Computed values

crystal & case & functional & remark & result \\
\hline
Mo(NH3)Cl/β-Mo2N(001) (mixed Mo/N termination) & - & rev-vdW-DF2 & - & net Bader charge on the adsorbate -0.10 e; work function change on adsorption (one adsorbate per 1.08 nm²) -0.89 eV; highest harmonic wavenumber of the adsorbate 3444 cm-1 \\
adsorption system BOC(CH3)(CHC(CH3)(O)) on nickel (111) & - & rev-vdW-DF2 & some starts fell apart, so it may be short-lived & net Bader charge on the adsorbate -0.43 e; work function change on adsorption (one adsorbate per 0.85 nm²) -0.94 eV; highest harmonic wavenumber of the adsorbate 3025 cm-1 \\
CF2 on the bare iridium (111) surface & adsorbed without dissociation, 0.98/nm² & r²SCAN+rVV10 & - & net Bader charge on the adsorbate -0.33 e; work function change on adsorption 0.15 eV \\
NH3* on C6H6-precovered Mo(110), 1.1 C6H6 nm⁻² & surface cell area 1.75 nm² & rev-vdW-DF2 & - & net Bader charge on the adsorbate 0.04 e; work function change on adsorption -0.34 eV; highest harmonic wavenumber of the adsorbate 3425 cm-1 \\
GaAs(110) with one OH on each top Ga and one H on each top As, with adsorbed SiH4 & adsorbed without dissociation, 0.74/nm² & r²SCAN+rVV10 & the surface is metastable, as it has a lower form & net Bader charge on the adsorbate 0.00 e; vacuum level shift on adsorption 0.04 eV \\
HBr adsorbed on bare wurtzite ZnO(10-10) & coverage 0.75 per nm², intact & r²SCAN+rVV10 & at best metastable, as a reacted form is lower in r2SCAN+rVV10 & net Bader charge on the adsorbate 0.07 e; vacuum level shift on adsorption -0.43 eV \\
RhCl adsorbed on Rh(211) precovered with 3.7 Cl per nm² & 1.07 nm² cell & rev-vdW-DF2 & - & net Bader charge on the adsorbate -0.17 e; work function change on adsorption -0.05 eV; highest harmonic wavenumber of the adsorbate 240 cm-1 \\
Hf(OMe)4 adsorbed on Si(100)-(2×1), with one H on each dimer atom & adsorbed without dissociation, 0.85/nm² & r²SCAN+rVV10 & - & net Bader charge on the adsorbate -0.02 e; vacuum level shift on adsorption -0.35 eV \\